{"formula": "Cu6SnO8", "sg": "Fm-3m", "case": "at 6 GPa", "xc": "PBEsol+DMFT", "calculated bandgap [eV]": 2.30}
{"formula": "Zr2Ti2Ru3N7", "sg": "R3m", "case": "-1% biaxial strain in the (0001) plane", "xc": "r2SCAN", "calculated bandgap [eV]": 0.00}
{"formula": "alpha-strontium metasilicate", "sg": "C2/c", "case": "-1.5% biaxial strain in the (010) plane", "xc": "PBE0", "calculated bandgap [eV]": 7.20}
{"formula": "MnCoNi14", "sg": "Amm2", "case": "-2.4% uniaxial strain along [010]", "xc": "PBEsol", "calculated bandgap [eV]": 0.00}
{"formula": "Pt5PbP", "sg": "P4/mmm", "xc": "HSE06", "calculated bandgap [eV]": 0.00}
{"formula": "PdPtZnTe6", "sg": "P312", "xc": "HSE06", "calculated bandgap [eV]": 0.00}
{"formula": "germanium tetrabromide", "sg": "I-42m", "xc": "RS-DDH", "calculated bandgap [eV]": 5.99}
{"formula": "Gd2Au2In", "sg": "P4/mbm", "xc": "HSE06", "calculated bandgap [eV]": 0.00}
{"formula": "Mn2GaAl", "sg": "P4/mmm", "xc": "r2SCAN", "calculated bandgap [eV]": 0.00}
{"formula": "Ba3CaS4", "sg": "Pm-3m", "xc": "GW (G0W0 from r2SCAN)", "calculated bandgap [eV]": 3.79}
{"formula": "UPd2Si2", "sg": "I4/mmm", "case": "+2.4% biaxial strain in the (001) plane", "xc": "MS1", "calculated bandgap [eV]": 0.00, "experiment": "unstrained UPd2Si2 (ThCr2Si2 type, I4/mmm): band gap = 0 eV (a metal, no gap)"}
{"formula": "LaSn2BiO6", "sg": "R-3", "case": "on the lattice of LaSn2TaO6", "xc": "PBEsol", "calculated bandgap [eV]": 1.34}